First-principles data

We ran hybrid DFT (HSE06) on the Ta-Sn-Pb compound Ta9Sn2Pb (C2/m, no. 12) (remark: doubtful) and found that its energy of mixing from Ta3Sn and Ta3Pb in the P4/mmm structure is 0.049 meV/atom.
When MgSiN2 (Cm, no. 8) is calculated with DFT (r2SCAN), the volume is 10.6 Å³/atom.
We ran DFT-PBEsol on CrCoSe2 (P-31m) (remark: doubtful; without LO-TO splitting) and found that its highest zone-center phonon frequency is 248 cm-1.
We ran r2SCAN+rVV10+SOC on Hg4Cd2STe5 (P3m1, no. 156) and found that its formation energy is -0.29 eV/atom.
We ran DFT-PBEsol on the Zr-Au-Zn compound ZrAuZn (P6_3/mmc, no. 194) and found that its density of states within about 0.2 eV of the Fermi level is 0.456 states/eV per atom, its shear modulus (Hill average) is 55.59 GPa, its Young's modulus (Hill average) is 147.0 GPa, its Drude plasma energy (mean over directions) is 5.280 eV, its Drude plasma energy (in the basal plane) is 3.408 eV and its Drude plasma energy (along c) is 7.772 eV.
We ran hybrid DFT (HSE06) on indium iron fluoride (InFeF6) (P-1, no. 2) (under uniaxial strain of -1.5% in the [11-20] direction) and found that its highest zone-centre vibration of the computed cell is 634.9 cm⁻¹ and its largest spin moment on one atom is 4.289 μB.
When Lu2CaSbN (P4/mmm, no. 123) is calculated with hybrid DFT (HSE06), the calculated band gap is 0.00 eV.
We ran PET-MAD-S 1.6 (machine-learned potential) on lithium indium selenide (LiInSe2) (P-4m2, no. 115) (remark: without LO-TO splitting) and found that its highest zone-center phonon frequency is 344 cm-1.